First-principles data

HSE06 hybrid DFT run on Ta4Ti3 (space group P6/mmm) finished: enthalpy of formation = 0.16 eV per atom
PET-OMat-S (machine-learned potential) run on MgLuAg2 (space group P4/mmm) finished: enthalpy of formation = -0.29 eV per atom